DFT results

Calculations on TiV3C2As2 in Cm with PBEsol (remark: doubtful: the average over energy may be far from the value at the Fermi level itself, and can even change the other way) yield a density of states within about 0.4 eV of the Fermi level of 0.449 states/eV per atom.
Calculations on Nb_Al in AlCTi3 in Pm-3m, No. 221 (Nb doping level: 14.3%) with r2SCAN yield a density of states within about 0.4 eV of the Fermi level of 0.597 states/eV per atom.
With r2SCAN, we obtain for S_O (next to 6 Cd) in ordered Cd0.8Hg0.2O in C2/m, No. 12 (1 out of 15) a density of states within about 0.4 eV of the Fermi level of 0.273 states/eV per atom.
With WC, we obtain for LaSiZn in I41md, No. 109 a density of states within about 0.4 eV of the Fermi level of 0.653 states/eV per atom.
With HSE06, we obtain for W substituting for Sn in Ta3Sn in Pm-3n (1 in 8) a density of states within about 0.4 eV of the Fermi level of 0.721 states/eV per atom.
Calculations on Mn substituting for Fe in Zr2VFe3 in R-3m (1 in 12) with PBEsol yield a density of states within about 0.4 eV of the Fermi level of 1.007 states/eV per atom, a spin polarisation near the Fermi level of -17.86 %, a net spin moment of the cell of 7.813 μB and a largest spin moment on one atom of 1.381 μB.
Calculations on Ge_Sn (next to 2 Bi, 6 Sc and 4 Sn) in BiSc2Sn3 in I41/amd, No. 141 (1 out of 12) with PBEsol (remark: doubtful: it relaxed to a cell whose proportions differ from the given one's by over 8%) yield a density of states within about 0.4 eV of the Fermi level of 0.479 states/eV per atom.
Calculations on V_Se^{0} (site 2 of 5) in Se5SnTe5Zr4 in P3m1, No. 156 (supercell size: 45 atoms) with HSE06+D3(BJ) yield a density of states within about 0.4 eV of the Fermi level of 0.244 states/eV per atom.
Calculations on a neutral Ru vacancy in Y2RuPt3Ga4 in P-4m2 (40-atom cell) with HSE06 yield a density of states within about 0.4 eV of the Fermi level of 0.393 states/eV per atom.
With OFR2, we obtain for Ni2Si3 in P63/mmc, No. 194 a density of states within about 0.4 eV of the Fermi level of 0.277 states/eV per atom.
With r2SCAN+SOC, we obtain for Mg_Zn (site 3 of 3) in YZn12 in C2/m, No. 12 (1 out of 24) a density of states within about 0.4 eV of the Fermi level of 0.212 states/eV per atom.
Calculations on Pb_W in D019 Ir3W (1 out of 6) with vdW-DF-cx yield a density of states within about 0.4 eV of the Fermi level of 0.502 states/eV per atom.
With LDA, we obtain for Cu12Pt3Rh in P4/mmm, No. 123 a density of states within about 0.4 eV of the Fermi level of 0.608 states/eV per atom.
With PBEsol, we obtain for CoFe5Pt4 in Pmmm, No. 47 a density of states within about 0.4 eV of the Fermi level of 0.927 states/eV per atom, a spin polarisation near the Fermi level of -30.01 % and a largest spin moment on one atom of 2.888 μB.
With r2SCAN, we obtain for a neutral Fe-on-Ga antisite in Mn2FeGaC in P4/mmm (30-atom cell) a density of states within about 0.4 eV of the Fermi level of 0.462 states/eV per atom, a spin polarisation near the Fermi level of -20.01 %, a net spin moment of the cell of 53.99 μB and a largest spin moment on one atom of 3.163 μB.
With PBEsol, we obtain for Ca substituting for Ba in Ba2SrMgO in P4/mmm (1 in 12) a density of states within about 0.4 eV of the Fermi level of 0.776 states/eV per atom.